Calculated properties

1. Si(001)-2×1 surface without adsorbates, band of the As-H stretch of AsH2 bonded to Si (the higher in wavenumber of 2 such; one mode per cell) at the reacting site after the step AsH3(g) → AsH2* + H* (at the two atoms of one dimer (bare Si and bare Ge)), 2.4 nm² supercell: r2SCAN+rVV10 (remark: the product may have lower forms) ω$_{harm}$ 2148 cm⁻¹, anharmonic wavenumber estimated from a Morse potential 2068 cm⁻¹, harmonic frequency ω of the deuterated analog (D for H) 1529 cm⁻¹